DFT results

harmonic transition-state theory on r2SCAN+rVV10//rev-vdW-DF2 run on the reaction AlH3F* + RuOF3* → RuHOF3* + AlH2F* on Ru(0001) (remark: the same calculation in rev-vdW-DF2 missed its lab check on barriers; the path may rise further; only an estimate, as no saddle converged) finished: log₁₀(k1/s⁻¹), forward step, per site with θ = 1 for each adsorbed reactant, T = 200 °C = 2.0, log₁₀(k1/s⁻¹), forward step, per site with θ = 1 for each adsorbed reactant, T = 300 °C = 3.9, log₁₀(k1/s⁻¹), forward step, per site with θ = 1 for each adsorbed reactant, T = 400 °C = 5.2, log10 of the reverse reaction rate per site in s⁻¹ at unit coverages and 300 °C = 8.9
harmonic transition-state theory on rev-vdW-DF2 run on loss of one H atom from adsorbed BH3 to the Mo(110) surface, leaving BH2* and H*, at a (CH3)3CN precoverage of 1.7 per nm², supercell area of 1.75 nm² (remark: this method missed its lab check on clean surfaces' barriers) finished: log10(k1/s⁻¹), forward step, T = 200 °C = 10.8, log10(k1/s⁻¹), forward step, T = 300 °C = 11.3, log10(k1/s⁻¹), forward step, T = 400 °C = 11.7, log10 of the reverse reaction rate per site in s⁻¹ at unit coverages and 300 °C = 7.6